Simulation summary

We ran r2SCAN meta-GGA on F on S's site next to O on S's site in 2H-MoS2 (space group P63/mmc) (2H polytype, at the measured lattice, charge +1) (remark: such values missed their lab check, which had only other elements) and found that its mean initial-state Mo 3d binding energy shift of 3 atoms at 1.8 Å from the defect centre, relative to the pristine crystal is 1.02 eV, its mean initial-state S 2p binding energy shift of 6 atoms at 3.4 Å from the defect centre, relative to the pristine crystal is 0.51 eV and its mean initial-state S 2p binding energy shift of 6 atoms at 3.6 Å from the defect centre, relative to the pristine crystal is 0.52 eV.